Relaxed structures from a DFT study of an ordered alloy with Ga on 1 of 6 Al sites in AlN (P63mc); wurtzite structure, neutral Al5GaN6 cell of symmetry P31m, in shear on (10-10) along [-12-10]

They can include metastable forms, forms that only their symmetry keeps from distorting, and reference structures, such as a clean host or a free molecule. Many lattices were held, and may come from another functional.

The crystal with its guest (Al5GaN6), relaxed in r2SCAN with the lattice free:
{"group": "P31m", "cell": {"a": 5.399, "c": 5.019}, "sites": [["Al", "2b", "1/3", "2/3", 0.0014], ["Al", "3c", 0, 0.6644, 0.5019], ["Ga", "1a", 0, 0, 0.0011], ["N", "1a", 0, 0, 0.6095], ["N", "2b", "1/3", "2/3", 0.6232], ["N", "3c", 0, 0.6576, 0.1241]]}
